First-principles data

Task: estimate the MS1 result for a Hf substitutional on Pd (Hf(Pd)) in orthorhombic palladium diselenide (1 out of 8) (remark: doubtful: it includes the strain energy of another functional's geometry).
Answer: ΔE_sub -1.38 eV

Q: What does DFT-HSE06 give for a Se substitutional on P (Se(P)) (site 1 of 2) in trigonal Ga₃PAsSb (No. 156) (1 out of 8) (remark: doubtful)?
A: The ΔE_sub is 0.45 eV.

Task: estimate the SevenNet-l3i5+D3(BJ) (machine-learned potential) result for a Ta substitutional on Ti (Ta(Ti)) (site 2 of 3) in monoclinic lithium hexatitanate (No. 12) (1 out of 12).
Answer: ΔE_sub 0.71 eV

Q: What does DFT-PBEsol give for a Bi substitutional on Y (Bi(Y)) in β-yttrium pyrosilicate (No. 12) (1 out of 6)?
A: The ΔE_sub is 6.35 eV.

Q: What does DFT-r2SCAN give for a Pb substitutional on Sb (Pb(Sb)) (site 4 of 6) in a sheet of Sb₂SSeTe (1 out of 18) (remark: doubtful: the cells may differ in a second way, such as a distortion that only some of them made, so their differences needn't come from the stated change)?
A: The ΔE_sub is -0.79 eV.

Q: What does DFT-r2SCAN give for Li substituting for Au (site 1 of 2) in Au4Ag3Bi (Pmma) (1 in 16)?
A: The ΔE_sub is -0.78 eV.

Task: estimate the DFT-PBEsol result for a Cr substitutional on Mn (Cr(Mn)) (next to 4 Mn and 4 Sn) in cubic Mn₂CoSn (No. 216) (1 out of 16) (remark: doubtful).
Answer: ΔE_sub -0.06 eV

Task: estimate the rVV10 result for a Bi substitutional on vanadium (Bi(V)) (next to 6 Se) in trigonal Hf₃V₂Se₉Te (No. 156) (1 out of 6).
Answer: ΔE_sub 1.11 eV

Q: What does PET-OMat-S (machine-learned potential) give for a Rh substitutional on Ir (Rh(Ir)) (next to 8 Ir and 4 Ni) in tetragonal Ir₃Ni₄ (No. 139) (1 out of 15)?
A: The ΔE_sub is -0.03 eV.

Q: What does r2SCAN+D3(BJ) give for As substituting for Te in 1T-HfTe2 (P-3m1) (1 in 18)?
A: The ΔE_sub is 0.78 eV.

Task: estimate the DFT-r2SCAN result for a Fe substitutional on Cr (Fe(Cr)) in tetragonal CrAu₆In (No. 123) (1 out of 4) (remark: not the ground state; doubtful: the run may have ended in a false, metastable or unconverged electronic or spin state).
Answer: ΔE_sub 0.73 eV

Q: What does r2SCAN+rVV10 give for Sb substituting for Se (next to 1 Pt and 2 Ti) in TiPtS2Se2 (Pm) (1 in 8)?
A: The ΔE_sub is 1.24 eV.

Q: What does DFT-r2SCAN give for Zr substituting for Gd in Gd2Ti2O7 (Fd-3m) (1 in 8)?
A: The ΔE_sub is 1.33 eV.

Q: What does DFT-r2SCAN give for a Cu substitutional on Pd (Cu(Pd)) (site 1 of 2) in trigonal palladium(II,IV) fluoride (No. 150) (1 out of 9)?
A: The ΔE_sub is -1.76 eV.

Q: What does optPBE-vdW give for a P substitutional on N (P(N)) in tetragonal Ca₄Pd₂N (No. 139) (1 out of 5) (remark: doubtful: it includes the strain energy of another functional's geometry)?
A: The ΔE_sub is 1.35 eV.

Task: estimate the DFT-PBEsol result for Pb substituting for Ti in D019 Ti3In (P63/mmc) (1 in 18).
Answer: ΔE_sub 0.76 eV

Task: estimate the SevenNet-l3i5 (machine-learned potential) result for a Se substitutional on O (Se(O)) (site 1 of 9) in α-Zn₃BPO₇ (1 out of 28).
Answer: ΔE_sub 3.58 eV

Task: estimate the r2SCAN+rVV10 result for an In substitutional on Co (In(Co)) in CsCl-type cobalt monosilicide (No. 221) (1 out of 16) (remark: doubtful: it includes the strain energy of another functional's geometry).
Answer: ΔE_sub 6.44 eV

Task: estimate the MACE-MPA-0 (machine-learned potential) result for a Cd substitutional on Al (Cd(Al)) in orthorhombic CuAlSTe (No. 24) (1 out of 8).
Answer: ΔE_sub 0.70 eV

Task: estimate the rev-vdW-DF2 result for a Zr substitutional on Y (Zr(Y)) in orthorhombic MgY₂Rh₄P₃ (No. 21) (1 out of 6) (remark: doubtful: it includes the strain energy of another functional's geometry).
Answer: ΔE_sub 0.80 eV

Q: What does rev-vdW-DF2 give for a Hf substitutional on Nb (Hf(Nb)) in A15 triniobium tin (No. 223) (1 out of 24) (remark: doubtful: it includes the strain energy of another functional's geometry)?
A: The ΔE_sub is -0.04 eV.

Q: What does DFT-HSE06 give for a Cd substitutional on Hg (Cd(Hg)) in tetragonal AgCuHgGeTe₄ (No. 82) (1 out of 5)?
A: The ΔE_sub is -0.69 eV.

Q: What does r2SCAN+SOC give for Sb substituting for Te (site 1 of 6) in Sn3Ge5Se2Te6 (Cm) (1 in 18) (remark: doubtful: it includes the strain energy of another functional's geometry)?
A: The ΔE_sub is 0.68 eV.

Q: What does DFT-PBEsol give for P substituting for N (next to 5 Ti and 1 Zr) in ZrTi4N5 (I4/m) (1 in 15)?
A: The ΔE_sub is 3.70 eV.